When polar orthorhombic (Pca21) ZrO2 with Y on 12.5% of the cation sites, Ce on 6.25% of the cation sites and compensating vacancies on 3.12% of the O sites (stress-free, one quasi-random Zr26Y4Ce2O62 cell) is calculated with r²SCAN+rVV10 (remark: the polar phase is strongly distorted), the cell volume per cation is 34.83 Å3 and the average polar distortion amplitude per anion, measured from the fluorite positions is 0.206 Å.

When atomic S adsorbed on bare Ru(0001) (coverage 0.99 per nm²) is calculated with r²SCAN+rVV10 (remark: this method missed its lab check), the energy of adsorption, negative when adsorption is favorable is -6.03 eV.

We ran transition-state theory on ωB97M-V//r²SCAN+rVV10 on the reaction [C4H10O3Si]H* + MoO2Cl2 → [C4H10O3Si]MoO2Cl* + HCl at a full inhibitor layer of butyltrihydroxysilane (bound by Si(nBu)(OH)3 + OH* → SiC4H11O3* + H2O; 3.6 per nm²), less one molecule per cell, on a-Al$_2$O$_3$ with an OH site density of 7.2 sites/nm² (supercell area 1.11 nm², p$_{gas}$ = 10 Pa) (remark: not checked against measurements; an unconfirmed saddle; one patch of a glass that a learned potential made; the reference layer relaxed to a lower form; the separated products may be too high; the slab has a lower form; with estimated vibrations) and found that its log10 of net reaction events per site per second at 250 °C, disregarding competing reactions is -1.6, its log10 of net reaction events per site per second at 400 °C, disregarding competing reactions is -1.3 and its log10 of net reaction events per site per second at 550 °C, disregarding competing reactions is -1.1.

We ran B2GP-PLYP-D3(BJ)//ωB97X-D3(BJ) on gaseous GeH3F (name: fluorogermane) (remark: not checked against measurements) and found that its AIE (cation rearranges) is 10.15 eV.

When the gas-phase dissociation TaCl4(acac) → TaCl4 + acac (acac: acetylacetonato) is calculated with PBE0-D3(BJ)//ωB97X-D3(BJ) (remark: not checked against measurements), the BDE(0 K) is 4.26 eV.

We ran r2SCAN meta-GGA on Si on C's site next to a vacancy of C in 4H-SiC (P63mc) (4H polytype, charge +2, on the C site with 4 Si at 1.89 Å, atom: Si with 3 C at 1.81 Å, 2.2 Å from the defect) (remark: leaves out electrons in basins with no nucleus) and found that its ground-state partial charge on silicon from Bader analysis is 2.52 e and its Si Bader charge variation ΔQ with respect to the perfect lattice is -0.22 e.

When Ga-As bond breaking by H2O in the water-solvated Ga(OH)$_2$(H$_2$O)-AsH$_2$ cluster model of GaAs (model with 4 extra explicit waters, bond hydrolysis in pure water) is calculated with PBE0-D3(BJ)/SMD//B3LYP-D4 (remark: this method missed its lab check; includes the metal's uptake of water; the metal may hold too few waters), the G(reactant complex) − G(separated reactants) at 25 °C is -14.9 kJ mol⁻¹, the TS1 Gibbs energy minus the sum of the isolated reactant Gibbs energies (H transfer, T = 25 °C) is 56.9 kJ mol⁻¹, the ΔG of INT relative to isolated reactants at 25 °C (bond uncleaved, no new non-water ligand on the metal) is 31.1 kJ mol⁻¹ and the free energy of the product complex with respect to the isolated reactants at 25 °C is 6.7 kJ mol⁻¹.

We ran RPBE//rev-vdW-DF2 on the reaction Ti(CH3CH(CH3)O)4(NH)* → Ti(CH3CH(CH3)OH)(CH3CH(CH3)O)3N* on N/Ti-terminated TiN(100) (remark: this method puts whole depositions too far uphill) and found that its reaction energy for separately adsorbed reactants and products is 1.02 eV.

When the reaction Co(Me-amd)2(g) + Al(CH3)3(g) → CoAl(s) + 2 CH3CN(g) + 5/2 C2H4(g) + 2 HCN(g) + 9/2 H2(g) (Me-amd: N,N'-dimethylacetamidinate) is calculated with r²SCAN+rVV10//rev-vdW-DF2 (remark: this method missed its lab check, putting depositions too far uphill), the reaction energy without zero-point or thermal corrections is 6.29 eV, the reaction Gibbs energy at 200 °C with all gaseous species at partial pressures of 1 bar is -0.44 eV, the reaction Gibbs energy at 300 °C with all gaseous species at partial pressures of 1 bar is -1.59 eV and the reaction Gibbs energy at 400 °C with all gaseous species at partial pressures of 1 bar is -2.74 eV.

When HF$_2$⁻-mediated Si–Ge bond scission in the SiGe model cluster Si(GeH$_3$)$_2$F-GeH$_3$ in water (with 3 extra explicit water molecules and 1 M etchant, via an associative route) is calculated with PBE0-D3(BJ)/SMD//B3LYP-D4 (remark: this method missed its lab check; the change with temperature is unreliable; rough, as its top isn't a saddle; ωB97M-V's barriers for Ge and SiGe are far above those from measured etch rates), the log10 of the pseudo-first-order Eyring rate constant per bond in s⁻¹ at 80 °C and 1 mol/L etchant is 0.2.

We ran harmonic transition-state theory on r²SCAN+rVV10//rev-vdW-DF2 on the CHCHCHCHCCHO* + O* → CCHCHCHCCHO* + OH* step on the (211) surface of Ir (remark: the same calculation in rev-vdW-DF2 missed its lab check on barriers; a much lower path may exist) and found that its log10 of the forward rate constant in s⁻¹ at 200 °C, per site at unit coverages is -12.7, its log10 of the forward rate constant in s⁻¹ at 300 °C, per site at unit coverages is -8.1, its log10 of the forward rate constant in s⁻¹ at 400 °C, per site at unit coverages is -4.8 and its log10 of the backward rate constant in site⁻¹ s⁻¹ at 300 °C and unit coverages is -5.8.

We ran a collision-limit estimate on PBE0-D3(BJ) on the gas-phase reaction [WI5]2 → 2 WI5 (remark: not checked against measurements; a ground state's spin is unsure) and found that its log10 of the upper-bound first-order rate constant (s⁻¹) in the high-pressure limit at 200 °C is 12.9.

When the aqueous conversion of [Hf(SO4)2(H2O)4] (dodecahedral, singlet, ligand bound by 4 sulfuryl O) to [Hf(SO4)2(H2O)5] (square antiprismatic, singlet, ligand bound by 3 sulfuryl O) (balanced by liquid water; ligand, in any protonation state: sulfate) is calculated with r²SCAN-D4/SMD//B3LYP-D4 with no outer waters (remark: not checked against measurements), the ΔG° at 25 °C is 11.3 kJ mol⁻¹.

When a stack of α-In2Se3-type In2S3 (fourfold side down), α-In2Se3-type In2S3 (fourfold side down) and α-In2Se3-type In2S3 (fourfold side up) (bottom to top) in AbBcA BcCaB CbAaC stacking (sites lettered from the bottom, anions in capitals) is calculated with HSE06 on r²SCAN+rVV10 geometries (remark: not checked against measurements), the difference in mean electrostatic potential at the atomic sites (layer 2 minus layer 1, counted from the bottom) is -1665.9 mV and the difference in mean electrostatic potential at the atomic sites (layer 3 minus layer 2, counted from the bottom) is -26.6 mV.

When an isolated neutral Ba–Pb atom pair (lowest state found, referenced to the free atoms) is calculated with scalar-relativistic CCSD(T) (remark: not checked against measurements; lacks spin-orbit coupling, which matters here), the energy relative to the separated atoms at R = 2 Å is 9.482 eV, the energy relative to the separated atoms at R = 2.2 Å is 4.215 eV, the energy relative to the separated atoms at R = 2.4 Å is 1.648 eV, the energy relative to the separated atoms at R = 2.6 Å is 0.519 eV and the energy relative to the separated atoms at R = 2.8 Å is -0.427 eV.

When the etch step (*O)3Si(OH) + HF(g) + HF(g) → (*O)2SiF(OH) + *OH + HF(g) (HF breaking the Si-O back bond, with a second HF as the proton's relay) on amorphous SiO2 with 1.4 free OH per nm² (at the Si that starts bonded to O at 1.62, O at 1.63, O at 1.65 and O at 1.66 Å, whose 1.66 Å bond breaks, 1.45 nm² cell) is calculated with r²SCAN+rVV10 (remark: a lower adsorbed state, with the proton already passed, may exist; one patch of a glass that a learned potential made; one site of one small amorphous model; the surface is metastable, as it has a lower form), the ZPE correction to E$_a$ (adsorbed state → TS) is -0.05 eV and the ΔE$_{ZPE}$ (coadsorption of both molecules, before reaction) is 0.14 eV.